crystal	symmetry	theory	electron-phonon coupling parameter λ$_{el}$-ph
MoReAl$_{2}$Ge$_{2}$	P4mm	linear response in PBEsol	0.21
Tl$_{5}$Se$_{4}$	P$\bar{3}$m1	linear response in r2SCAN	0.55
Zr$_{2}$TiTc$_{2}$	I4/mmm	linear response in PBEsol	0.95
KCo2As2	I4/mmm	linear response in PBEsol	0.22
Ra$_{2}$Pt$_{2}$Ag	Immm	linear response in PBEsol	0.33
Ti$_{2}$GaN MAX phase	-	linear response in PBEsol	0.25
LaOs	P6$_{3}$/mmc	linear response in PBEsol	0.41
ordered LuSe$_{0.75}$S$_{0.25}$	R$\bar{3}$m	linear response in r2SCAN	0.64
Zr$_{4}$N$_{3}$S	P6$_{3}$/mmc	linear response in r2SCAN	0.59
1T-ZrTe$_{2}$	P$\bar{3}$m1	linear response in PBEsol	0.39
TiAs	Fm$\bar{3}$m	linear response in PBEsol	0.74
Ca$_{2}$Rh$_{2}$H$_{5}$	P4/mmm	linear response in r2SCAN	0.17
Pd$_{4}$PtAlI$_{2}$	I4/mmm	linear response in PBEsol	0.17
ThZrSb	I4/mmm	linear response in PBEsol	0.30
Y$_{2}$ON	I4$_{1}$/amd	linear response in PBEsol	0.38
ReBe$_{4}$Si	F$\bar{4}$3m	linear response in PBEsol	0.66